When monoclinic ordered Ge1.5Si1.5N4 [Pm, No. 6] (uniaxial [100] strain of -0.75%) is calculated with PBEsol, the lattice parameter a is 7.764 Å, the b lattice parameter is 2.999 Å, the cell parameter along the c axis is 7.851 Å, the theoretical density is 4.327 g/cc, the mean nearest-neighbour (NN) spacing is 1.768 Å and the smallest first-neighbour distance of nitrogen is 1.737 Å.